DFT results

Task: estimate the DFT-PBEsol result for CoPt7 in Fm-3m, No. 225.
Answer: cell volume per atom 14.6 Å³ per atom

Task: estimate the DD-RSH-CAM result for Li7O6Ta in R3, No. 146.
Answer: computed smallest valence-to-conduction band gap at the same k-point 8.292 eV

Q: What does DFT (LDA) give for BiLiMg in P63mc, No. 186?
A: The ΔEf is -0.42 eV/atom.

Q: What does DFT (LDA) give for D03 AlCu3?
A: The near-Fermi-level density of states (DOS, window half-width ≈ 0.2 eV) is 0.256 states/eV per atom and the ⟨vF⟩ is 12.08 10⁵ m/s.

Q: What does B1WC give for Al4P5Sc in I-4, No. 82?
A: The computed band gap is 2.58 eV.

Q: What does DFT-PBEsol give for Au2KNaS2 in Amm2, No. 38?
A: The directional harmonic mean hole mass ⟨1/mh*⟩⁻¹ is 0.817 m_0, the G_Hill is 6.56 GPa, the Young's modulus (Voigt–Reuss–Hill average) is 17.15 GPa, the ν_VRH is 0.307 and the vL (polycrystal) is 2.023 km s⁻¹.

Q: What does PET-MAD-S 1.6 (machine-learned potential) give for Cu2HgS3SnTe in Cm, No. 8?
A: The elastic-constant Debye temperature TD is 220.6 K.

Q: What does DFT-PBEsol give for InNa3O8P2 in C2/m, No. 12?
A: The ΔEf is -2.22 eV/atom.

Task: estimate the SevenNet-0 (machine-learned potential) result for AuInPd in F-43m, No. 216.
Answer: cell volume per atom 21.5 Å³ per atom

Task: estimate the DFT (LDA) result for AlV5 in P4/mmm, No. 123.
Answer: near-Fermi-level density of states (DOS, window half-width ≈ 0.2 eV) 1.022 states/eV per atom

Task: estimate the DFT-HSE06 result for CdNaRbS4Sn in I-4, No. 82.
Answer: computed smallest valence-to-conduction band gap at the same k-point 3.023 eV

Q: What does r2SCAN+SOC give for Ge2Hf6Ni in P-62m, No. 189 ([0001] axis strained uniaxially by +0.5%)?
A: The cell volume per atom is 18.9 Å³ per atom.

Task: estimate the optB88-vdW result for AgAl4Au3 in I4mm, No. 107.
Answer: near-Fermi-level density of states (DOS, window half-width ≈ 0.4 eV) 0.274 states/eV per atom

Q: What does B1WC give for Ga2O3 (gallium oxide) in R-3, No. 148 (6 GPa)?
A: The computed smallest valence-to-conduction band gap at the same k-point is 4.838 eV.
Experimentally, Ga2O3 (β, monoclinic, C2/m) at ambient pressure has a smallest direct gap of 4.76 eV.

Task: estimate the SCAN+rVV10 result for Zn2In2O5 in R3m.
Answer: computed smallest valence-to-conduction band gap at the same k-point 1.211 eV

Task: estimate the SevenNet-l3i5 (machine-learned potential) result for CdMg4O6Zn in Pm, No. 6.
Answer: bulk elastic modulus 87 GPa

Q: What does PET-OMAD-S (machine-learned potential) give for GeMg2P4Sn in I-4, No. 82?
A: The cell volume per atom is 23.4 Å³ per atom.

Q: What does SevenNet-0 (machine-learned potential) give for CaGeF6 in R-3m?
A: The cell volume per atom is 12.2 Å³ per atom.

Task: estimate the DFT-PBEsol result for Cu2GeHgSe2Te2 in Fmm2, No. 42 (+0.8% isotropic strain within the (010) plane).
Answer: lowest zone-centre optic mode frequency (negative when imaginary) 30.63 1/cm

Q: What does MACE-MPA-0 (machine-learned potential) give for Mo2Pt3Ag3 in Amm2?
A: The lowest zone-centre optic mode frequency (negative when imaginary) is 46.79 1/cm.

Q: What does PET-MAD-S 1.6 (machine-learned potential) give for Zr6Ta3Ir2Rh in Cmmm?
A: The frequency of the highest optical mode at Γ in the computed cell is 214.1 1/cm and the Zr2TaRh–Zr2TaIr mixing energy (P4/mmm endmembers as reference) is -4.489 meV per atom.

Task: estimate the DFT-r2SCAN result for tetragonal Heusler FeRh2Sb.
Answer: cell volume per atom 14.9 Å³ per atom

Q: What does N12 give for Cd2Pb2SSeTe2 in Pm, No. 6 (remark: doubtful: the gap is so narrow that the bands may be inverted)?
A: The directional harmonic mean hole mass ⟨1/mh*⟩⁻¹ is 0.580 m_0.

Task: estimate the DFT-HSE06 result for MnMo2V in F-43m, No. 216.
Answer: G_Hill 140.6 GPa, Young's modulus (Voigt–Reuss–Hill average) 358.2 GPa, elastic modulus C11 523.2 GPa, elastic modulus C12 135.2 GPa, elastic modulus C44 113.0 GPa and ν_VRH 0.274